HSE06 run on Sr2BiNbO6 in C2/m finished: mean distance from the Sr site to its 5 nearest neighbours = 2.558 Å
r2SCAN run on Sr2LaNbO6 in C2/m finished: mean distance from the Sr site to its 5 nearest neighbours = 2.562 Å